First-principles data

Calculations on NdThOs3Si3 (space group P4/nmm, no. 129) with r²SCAN yield a volumetric mass density of 11.49 g cm⁻³, a decomposition energy ΔE_d (compound minus competing phases) of 1 meV/atom and an electronic density of states at the Fermi level N(E_F) of 0.53 per eV per atom. Calculations on Ba3Er4O9 (space group R3) with PBEsol yield a volumetric mass density of 7.84 g cm⁻³. Calculations on Hf3Ga2 (space group P4/mbm, no. 127) with PBE yield a volumetric mass density of 11.54 g cm⁻³, a decomposition energy ΔE_d (compound minus competing phases) of 10 meV/atom, a crystal binding energy relative to isolated atoms of 5.34 eV atom⁻¹ and an electronic density of states at the Fermi level N(E_F) of 1.08 per eV per atom. With r²SCAN, we obtain for YHfN2 (space group Fd-3m, no. 227) a volumetric mass density of 9.52 g cm⁻³, a crystal binding energy relative to isolated atoms of 6.99 eV atom⁻¹ and an electronic density of states at the Fermi level N(E_F) of 0.203 per eV per atom.